{"formula": "TiMnSb(100)", "sg": "P4/nmm, tetragonal", "case": "film thickness 10.2 Å", "xc": "MS-PBEl", "remark": "doubtful", "net moment [μB per atom]": 0.2}
{"formula": "Mo4SSe3Te4", "sg": "P1, triclinic", "case": "neutral antisite S on the Mo sublattice (next to 2 S, 2 Se and 2 Te), vs. pure elements, 24 atoms/cell", "xc": "r2SCAN+rVV10", "defect formation energy [eV]": 4.3}